RbK2ReO4 (I-4), -1.6% (001) biaxial strain by HSE => lowest optical phonon at the zone centre (negative if imaginary) 67.14 cm⁻¹
Ca2Cd2ZnTe5 (R3m) by r²SCAN (remark: without LO-TO splitting) => highest zone-center phonon frequency 232 cm-1
Mg4AuGa (I422), on the lattice of Mg4CuGa by r²SCAN => lowest optical phonon at the zone centre (negative if imaginary) 94.42 cm⁻¹
BaAs2 (C2/c) by PET-OMat-S (machine-learned potential) => lowest optical phonon at the zone centre (negative if imaginary) 43.77 cm⁻¹
VRuCuAu (Pmmm) by GGA-PBEsol => volume 13.6 Å³/atom
Sr6S5 (C2/m) by GGA-PBEsol => volume 29.0 Å³/atom
HfTa2C2 (Immm) by r²SCAN => volume 13.7 Å³/atom
Na3Ca3AsSb2 (P-62m) by HSE => calculated smallest direct gap 1.790 eV
IrOI2 (Immm) by HSE06+D3(BJ) => lowest optical phonon at the zone centre (negative if imaginary) 62.58 cm⁻¹
Ta4SiC2Sb (P-6m2) by r²SCAN => resistivity from phonons at 300 K (in the basal plane) 41.95 μΩ cm, resistivity from phonons at 300 K (along c) 31.22 μΩ cm, electron-phonon coupling constant λ 0.556, electrons' mean free path at 300 K 4.841 nm
Cu3Si (tricopper silicide) (Pm-3m), in the Ni3Si lattice by r²SCAN => density of states within about 0.2 eV of the Fermi level 0.233 states/eV per atom, mean Fermi velocity 10.77 10⁵ m/s, Drude plasma energy (mean over directions) 8.526 eV, resistivity times mean free path, ρλ (mean over directions) 7.643 10⁻¹⁶ Ω m²
RbK4AgO2Te (P4/mmm) by HSE => mean electron effective mass 0.61 m_e
SrIr3Ga2 (P6/mmm) by optB86b-vdW => volume 17.8 Å³/atom
Mn3Co4Si (I4/mmm) by GGA-PBEsol => lowest optical phonon at the zone centre (negative if imaginary) 196.6 cm⁻¹
Ti2Cd (Fmmm) by WC => density of states within about 0.4 eV of the Fermi level 0.776 states/eV per atom
La2Zn2AlGa (Cm) by GGA-PBEsol => calculated band gap 0.00 eV
VSnS2Se2 (P-3m1) by HSE (remark: doubtful: it includes the strain energy of another functional's geometry) => formation energy -0.61 eV/atom
Ga3Al3P2Sb4 (P3m1) by N12 (remark: without LO-TO splitting) => highest zone-center phonon frequency 418 cm-1
Ba2AgO3 (Immm) by HSE => bulk modulus 84 GPa
Hf4NiGa (I422) by GGA-PBEsol => calculated band gap 0.00 eV
TlO3Cl (R3m) by r²SCAN => volume 17.1 Å³/atom
MgHg4STe4 (Imm2), -1% uniaxial strain along [001] by HISS => volume 32.0 Å³/atom
NbOsP (F-43m) by GAM => bulk modulus 215 GPa
Ti4CN3 (R-3m) by GFN1-xTB (tight binding) => volume 9.4 Å³/atom
ordered Sr0.2Ca0.8O (C2/m), +0.8% (001) biaxial strain by HISS => calculated smallest direct gap 6.345 eV
Sn3Si2Ge (Cm) by HSE => calculated band gap 0.74 eV
baddeleyite-type TaNO, -1% (001) biaxial strain by GGA-PBEsol => lowest optical phonon at the zone centre (negative if imaginary) 133.8 cm⁻¹, mean electronic relative permittivity 8.906, long-wavelength refractive index (mean over directions) 2.984
Ba2Ag2Bi2Se5S (Pm) by HSE => mean distance from Se to its 5 nearest neighbours 3.016 Å, mean distance from S to its 5 nearest neighbours 3.013 Å
LiAgS (Cmme) by PET-OMat-S+D3(BJ) (machine-learned potential) (remark: without LO-TO splitting) => highest zone-center phonon frequency 418 cm-1
Ti5Mo (P4/mmm) by HSE => volume 16.9 Å³/atom
ZrAlC2 (P4/mmm) by PET-OMAD-S (machine-learned potential) => volume 11.5 Å³/atom
Sr2CdSi (Amm2) by HSEsol => transverse speed of sound in a polycrystal 2.295 km/s, elastic Debye temperature 240.7 K